First-principles data

r2SCAN+SOC run on BaTaF7 in P21/c finished: spin-splitting energy ΔE (VB) = 0.00 meV, linear-in-k valence-band spin-splitting parameter = 0.00 eV Å, energy separation of the spin-split conduction bands = 0.00 meV, k-linear conduction-band spin-splitting coefficient = 0.00 eV Å
DFT-r2SCAN run on UCaSbO2 in I4mm finished: magnitude of the Sb quadrupole coupling constant = 404 MHz, Sb NQR frequency ν_NQR (highest line) = 121 MHz, oxygen electric field gradient (V_zz) = -1.54 ×10²¹ V/m², EFG asymmetry parameter η at the O site = 0.24, magnitude of the O quadrupole coupling constant = 0.955 MHz, O NQR frequency ν_NQR (highest line) = 0.283 MHz
DFT-r2SCAN run on PdPtIn intermetallic in C2/m finished: ε_2^inter(0.5 eV) = 34, ε_2^inter(0.75 eV) = 29, ε_2^inter(1 eV) = 25, ε_2^inter(1.25 eV) = 24, ε_2^inter(1.5 eV) = 23, ε_2^inter(2 eV) = 20
DFT-r2SCAN run on Ti3CuAl2C (titanium copper aluminum carbide) in Fd-3m finished: carbon electric field gradient (V_zz) = -0.47 ×10²¹ V/m², EFG asymmetry parameter η at the C site = 0.00
DFT-r2SCAN run on Sc6C2AsS3 in C2/m finished: bandwidth of hyperbolic dispersion = 0.00 eV, mean imaginary dielectric constant ε₂ due to interband transitions at wavelengths of 800 to 2500 nm = 1.0
r2SCAN+rVV10 run on Au4Sr2GeSb3 in P-4m2 finished: unscreened Drude plasma frequency ħω_p = 3.41 eV, smallest principal Drude plasma energy ħω_p = 3.16 eV, lowest-energy plasmon = 12.17 eV, α_s (opaque sample) = 46 %, visible light transmission (VLT) through a 10 nm film = 27 %, bandwidth of hyperbolic dispersion = 0.00 eV
r2SCAN+U run on Fe4Ti2O9 (iron titanium oxide) in Cc finished: conduction-band effective mass = 16.00 m_e
DFT-r2SCAN run on ScMg2Pt intermetallic in Cmcm finished: N(E_F) including spin-orbit coupling = 0.49 per eV per atom, E_coh (SOC) = 3.83 eV atom⁻¹